When AlB2N3 [Cm] (uniaxially strained by -3% along [100]) is calculated with hybrid DFT (HSE06), the calculated energy band gap is 3.98 eV.
We ran hybrid DFT (HSE06) on the Zr-Ti-W-Mo compound ZrTiW4Mo6 [C2/m] and found that its calculated energy band gap is 0.00 eV.